Simulation summary

With harmonic transition-state theory on RPBE//rev-vdW-DF2, we obtain for the reaction MoCp(NO)* → Mo(Cp)* + NO* on Mo(111) (remark: only an estimate, as no saddle converged) a log10 of the forward rate coefficient in s⁻¹ at 200 °C of 8.9, a log10 of the forward rate coefficient in s⁻¹ at 300 °C of 9.4 and a log10 of the forward rate coefficient in s⁻¹ at 400 °C of 9.8.
Calculations on the reaction Co(EtCp)2* → Co(cyclo[C(CHCH3)CHCHCHCH])(EtCp)* + H* on Si-terminated CoSi2(111) precovered with 5.4 Cl per nm² (1.49 nm² surface supercell) with harmonic transition-state theory on rev-vdW-DF2 (remark: this method missed its lab check on clean surfaces' barriers; includes a transfer of charge that depends on the cell, and is probably overstated; may be too fast, as any rise to the separated fragments isn't counted) yield a log10 of the forward rate coefficient in s⁻¹ at 200 °C of 1.2, a log10 of the forward rate coefficient in s⁻¹ at 300 °C of 3.3 and a log10 of the forward rate coefficient in s⁻¹ at 400 °C of 4.7.
With harmonic transition-state theory on r2SCAN+rVV10//rev-vdW-DF2, we obtain for the reaction Ni(dmap)2* → Ni(dmap)* + dmap* on Al-terminated NiAl(100) (dmap: 1-dimethylamino-2-propoxide) (remark: the same calculation in rev-vdW-DF2 missed its lab check on barriers; a bond is so stretched that an adsorbate may be little more than its pieces) a log10 of the forward rate coefficient in s⁻¹ at 200 °C of 10.2, a log10 of the forward rate coefficient in s⁻¹ at 300 °C of 10.7 and a log10 of the forward rate coefficient in s⁻¹ at 400 °C of 11.0.
With harmonic transition-state theory on rev-vdW-DF2, we obtain for the H-transfer step from adsorbed CH<sub>3</sub>CH<sub>2</sub>CHC to the Pt(111) surface, CH<sub>3</sub>CH<sub>2</sub>CHC* → CH<sub>3</sub>CHCHC* + H* (remark: this method missed its lab check on barriers) a log10 of the forward rate coefficient in s⁻¹ at 200 °C of 5.9, a log10 of the forward rate coefficient in s⁻¹ at 300 °C of 7.2, a log10 of the forward rate coefficient in s⁻¹ at 400 °C of 8.2 and a lg(k<sub>rev</sub>/s⁻¹) at 300 °C, site-normalised, unit coverages of 7.0.
Calculations on the decomposition of CH<sub>3</sub>CH* into CH<sub>2</sub>CH* and H* over Si/Ti-terminated TiSi<sub>2</sub>(131) in the C54 phase (lattice constants ordered a < b < c) with harmonic transition-state theory on rev-vdW-DF2 (remark: this method missed its lab check on barriers) yield a log10 of the forward rate coefficient in s⁻¹ at 200 °C of 7.1, a log10 of the forward rate coefficient in s⁻¹ at 300 °C of 8.1, a log10 of the forward rate coefficient in s⁻¹ at 400 °C of 8.8 and a lg(k<sub>rev</sub>/s⁻¹) at 300 °C, site-normalised, unit coverages of 9.2.
With harmonic transition-state theory on RPBE//rev-vdW-DF2, we obtain for the reaction SiHCl3* → SiCl3* + H* on Si-terminated Mo3Si(110) precovered with 7.4 Br per nm² (1.35 nm² cell) (remark: the layer rearranges into a higher form than its reference, and a lower one may exist; DFT didn't follow the whole path; may be too fast, as any rise to the separated fragments isn't counted; the reactant is unbound in this method, so this means little) a log10 of the forward rate coefficient in s⁻¹ at 200 °C of -14.5, a log10 of the forward rate coefficient in s⁻¹ at 300 °C of -10.0 and a log10 of the forward rate coefficient in s⁻¹ at 400 °C of -6.8.
Calculations on the reaction Ir(MeCp)(chd)* → Ir(chd)* + (MeCp)* on Ir(211) precovered with 7.7 NH per nm² (1.82 nm² cell, chd: 1,3-cyclohexadiene) with harmonic transition-state theory on RPBE//rev-vdW-DF2 (remark: an adsorbate's ring lies on the surface, and has nearly left its metal; the barrier may be far too high, as the path may not begin at the reactant's lowest pose; may be too fast, as any rise to the separated fragments isn't counted; the reactant is unbound in this method, so this means little) yield a log10 of the forward rate coefficient in s⁻¹ at 200 °C of 0.4, a log10 of the forward rate coefficient in s⁻¹ at 300 °C of 2.6 and a log10 of the forward rate coefficient in s⁻¹ at 400 °C of 4.1.
Calculations on the reaction SiH2I2* → SiHI2* + H* on Si-terminated tetragonal MoSi2(112) precovered with 14.5 F per nm² (1.24 nm² cell) with harmonic transition-state theory on optB88-vdW//rev-vdW-DF2 (remark: the same calculation in rev-vdW-DF2 missed its lab check on clean surfaces' barriers; the surface itself rearranges; an adsorbed state may be short-lived; the layer has a lower arrangement that the search missed; the layer rearranges into a higher form than its reference, and a lower one may exist; may include a further rebuilding of the surface) yield a log10 of the forward rate coefficient in s⁻¹ at 200 °C of -0.9, a log10 of the forward rate coefficient in s⁻¹ at 300 °C of 1.4 and a log10 of the forward rate coefficient in s⁻¹ at 400 °C of 3.1.
Calculations on the reaction Al(Me-amd)I* → AlI* + Me-amd* on Al/Cu-terminated θ-CuAl2(101) (Me-amd: N,N'-dimethylacetamidinate) with harmonic transition-state theory on optB88-vdW//rev-vdW-DF2 (remark: the same calculation in rev-vdW-DF2 missed its lab check on barriers) yield a log10 of the forward rate coefficient in s⁻¹ at 200 °C of 3.7, a log10 of the forward rate coefficient in s⁻¹ at 300 °C of 5.1, a log10 of the forward rate coefficient in s⁻¹ at 400 °C of 6.1 and a lg(k<sub>rev</sub>/s⁻¹) at 300 °C, site-normalised, unit coverages of 8.7.
Calculations on the reaction Ru(C2H5)Cp(CO)2* + O* → Ru(C2H4)Cp(CO)2* + OH* on Ru(10-11) with harmonic transition-state theory on r2SCAN+rVV10//rev-vdW-DF2 (remark: the same calculation in rev-vdW-DF2 missed its lab check on barriers; the barrier may be far too high, as the path may not begin at the reactant's lowest pose; only an estimate, as no saddle converged; further bonds break past the saddle) yield a log10(k<sub>f</sub>/s⁻¹) at 200 °C, per site at unit coverages of 0.7, a log10(k<sub>f</sub>/s⁻¹) at 300 °C, per site at unit coverages of 2.8 and a log10(k<sub>f</sub>/s⁻¹) at 400 °C, per site at unit coverages of 4.3.
Calculations on the surface reaction SiBr<sub>2</sub>CH<sub>3</sub>_ads → CH<sub>3</sub>_ads + SiBr<sub>2</sub>_ads over W(110) with harmonic transition-state theory on r2SCAN+rVV10//rev-vdW-DF2 (remark: the same calculation in rev-vdW-DF2 missed its lab check on barriers; the barrier may be far too high, as the path may not begin at the reactant's lowest pose; only an estimate, as no saddle converged; a reactant or product has no intact minimum; further bonds break past the saddle) yield a log10 of the forward rate coefficient in s⁻¹ at 200 °C of -7.1, a log10 of the forward rate coefficient in s⁻¹ at 300 °C of -3.5 and a log10 of the forward rate coefficient in s⁻¹ at 400 °C of -1.1.
With harmonic transition-state theory on r2SCAN+rVV10//rev-vdW-DF2, we obtain for the reaction Cu(CH3)* → Cu* + CH3* on Al/Cu-terminated η2-CuAl(001) (axes b < c < a) (remark: the same calculation in rev-vdW-DF2 missed its lab check on barriers) a log10 of the forward rate coefficient in s⁻¹ at 200 °C of 4.8, a log10 of the forward rate coefficient in s⁻¹ at 300 °C of 6.3, a log10 of the forward rate coefficient in s⁻¹ at 400 °C of 7.3 and a lg(k<sub>rev</sub>/s⁻¹) at 300 °C, site-normalised, unit coverages of 8.6.
Calculations on loss of one I atom from adsorbed Al(CH<sub>2</sub>CHCH<sub>2</sub>)I<sub>2</sub> to the surface, forming Al(CH<sub>2</sub>CHCH<sub>2</sub>)I* and I*, on Al-terminated Ni<sub>2</sub>Al<sub>3</sub>(10-11) with harmonic transition-state theory on r2SCAN+rVV10//rev-vdW-DF2 (remark: the same calculation in rev-vdW-DF2 missed its lab check on barriers) yield a log10 of the forward rate coefficient in s⁻¹ at 200 °C of 8.5, a log10 of the forward rate coefficient in s⁻¹ at 300 °C of 9.4, a log10 of the forward rate coefficient in s⁻¹ at 400 °C of 10.1, a lg(k<sub>rev</sub>/s⁻¹) at 300 °C, site-normalised, unit coverages of 4.9 and a log₁₀ of the surface reaction probability per collision from the gas phase at 300 °C of 0.0.
Calculations on the reaction Al(CH3CH(CH2)CH3)Cl* → AlCl* + CH3CH(CH2)CH3* on Al-terminated D023-ZrAl3(110) with harmonic transition-state theory on optB88-vdW//rev-vdW-DF2 (remark: the same calculation in rev-vdW-DF2 missed its lab check on barriers) yield a log10 of the forward rate coefficient in s⁻¹ at 200 °C of 6.1, a log10 of the forward rate coefficient in s⁻¹ at 300 °C of 7.2, a log10 of the forward rate coefficient in s⁻¹ at 400 °C of 7.9 and a lg(k<sub>rev</sub>/s⁻¹) at 300 °C, site-normalised, unit coverages of 10.4.
With harmonic transition-state theory on optB88-vdW//rev-vdW-DF2, we obtain for the reaction Ni(iPr-dad)2* → Ni(CH3CH(CH3)NCHCHNC(CH3)CH3)(iPr-dad)* + H* on Ni/Si-terminated NiSi(010) (axes b < a < c) (iPr-dad: 1,4-diisopropyl-1,4-diazabutadiene) (remark: the same calculation in rev-vdW-DF2 missed its lab check on barriers) a log10 of the forward rate coefficient in s⁻¹ at 200 °C of 3.0, a log10 of the forward rate coefficient in s⁻¹ at 300 °C of 4.8, a log10 of the forward rate coefficient in s⁻¹ at 400 °C of 6.1, a lg(k<sub>rev</sub>/s⁻¹) at 300 °C, site-normalised, unit coverages of -2.4 and a log₁₀ of the surface reaction probability per collision from the gas phase at 300 °C of 0.0.
Calculations on the reaction Mo(NH2)(PF3)5* → Mo(PF3)5* + NH2* on Mo/N-terminated β-Mo2N(001) with harmonic transition-state theory on optB88-vdW//rev-vdW-DF2 (remark: the same calculation in rev-vdW-DF2 missed its lab check on barriers; further bonds break past the saddle) yield a log10 of the forward rate coefficient in s⁻¹ at 200 °C of 6.8, a log10 of the forward rate coefficient in s⁻¹ at 300 °C of 7.8, a log10 of the forward rate coefficient in s⁻¹ at 400 °C of 8.5 and a lg(k<sub>rev</sub>/s⁻¹) at 300 °C, site-normalised, unit coverages of -2.2.
Calculations on the reaction CF3CHO* → CF3CO* + H* on Rh(100) with harmonic transition-state theory on r2SCAN+rVV10//rev-vdW-DF2 (remark: the same calculation in rev-vdW-DF2 missed its lab check on barriers) yield a log10 of the forward rate coefficient in s⁻¹ at 200 °C of 13.0, a log10 of the forward rate coefficient in s⁻¹ at 300 °C of 13.0, a log10 of the forward rate coefficient in s⁻¹ at 400 °C of 13.1, a lg(k<sub>rev</sub>/s⁻¹) at 300 °C, site-normalised, unit coverages of 5.6 and a log₁₀ of the surface reaction probability per collision from the gas phase at 300 °C of 0.0.
With harmonic transition-state theory on RPBE//rev-vdW-DF2, we obtain for the elementary step SiHCl<sub>3</sub>(ads) → SiHCl<sub>2</sub>(ads) + Cl(ads) on CH<sub>2</sub>CHCH<sub>2</sub>-precovered (2.9 nm⁻²) δ-Ni<sub>2</sub>Si(100) with Ni termination, indexed in the b < a < c setting (1.05 nm² surface supercell) (remark: the layer rearranges into a higher form than its reference, and a lower one may exist; a pose with a barely broken bond is lower; an adsorbed state may be short-lived; the barrier may be too high, as the path starts above the reactants' lowest state; the reactant is unbound in this method, so this means little) a log10 of the forward rate coefficient in s⁻¹ at 200 °C of 8.2, a log10 of the forward rate coefficient in s⁻¹ at 300 °C of 9.0 and a log10 of the forward rate coefficient in s⁻¹ at 400 °C of 9.5.
Calculations on Hf(NH<sub>3</sub>)F(ads) → Hf(NH<sub>2</sub>)F(ads) + H(ads) on HfN(100) with mixed Hf/N termination with harmonic transition-state theory on rev-vdW-DF2 (remark: this method missed its lab check on barriers; the barrier may be too low, as DFT didn't follow the whole path) yield a log10 of the forward rate coefficient in s⁻¹ at 200 °C of 11.7, a log10 of the forward rate coefficient in s⁻¹ at 300 °C of 11.9, a log10 of the forward rate coefficient in s⁻¹ at 400 °C of 11.9 and a lg(k<sub>rev</sub>/s⁻¹) at 300 °C, site-normalised, unit coverages of -4.0.
With harmonic transition-state theory on optB88-vdW//rev-vdW-DF2, we obtain for the reaction ZrCp2Cl2* + Si* → ZrCp2Cl* + SiCl* on Si-terminated ZrSi2(021) (axes c < a < b) (remark: the same calculation in rev-vdW-DF2 missed its lab check on barriers; the barrier may be far too high, as the path may not begin at the reactant's lowest pose) a log10(k<sub>f</sub>/s⁻¹) at 200 °C, per site at unit coverages of 4.0, a log10(k<sub>f</sub>/s⁻¹) at 300 °C, per site at unit coverages of 5.4, a log10(k<sub>f</sub>/s⁻¹) at 400 °C, per site at unit coverages of 6.5 and a lg(k<sub>rev</sub>/s⁻¹) at 300 °C, site-normalised, unit coverages of 6.5.
Calculations on the surface reaction Si(CH<sub>3</sub>)<sub>3</sub>(OC(CF<sub>3</sub>)(CHC(CF<sub>3</sub>)(O)))(ads) → Si(CH<sub>3</sub>)<sub>2</sub>(OC(CF<sub>3</sub>)(CHC(CF<sub>3</sub>)(O)))(ads) + CH<sub>3</sub>(ads) on Cu(111) with harmonic transition-state theory on RPBE//rev-vdW-DF2 (remark: the reactant is unbound in this method, so this means little) yield a log10 of the forward rate coefficient in s⁻¹ at 200 °C of -9.0, a log10 of the forward rate coefficient in s⁻¹ at 300 °C of -5.1 and a log10 of the forward rate coefficient in s⁻¹ at 400 °C of -2.5.